Calculated properties

N vacancy plus H close to the interface between Si3N4 and a polar face of GaN, Si3N4/GaN interface 2, nitrogen-polar (000-1) orientation of the GaN, 6.0 Å into the GaN by r2SCAN (remark: one site in one model; not checked against measurements) -> energy gained by moving H from an interstitial site 4.9 Å into GaN to the bound site, EF at the conduction-band edge of GaN 1.52 eV